First-principles data

SrCaSTe [R3m, No. 160] by PBE+D3(BJ) (remark: doubtful: it includes the strain energy of another functional's geometry) → formation energy per atom -1.97 eV/atom
Ba2SrPbHf4O12 [I4/mmm] by r2SCAN → formation energy per atom -3.51 eV/atom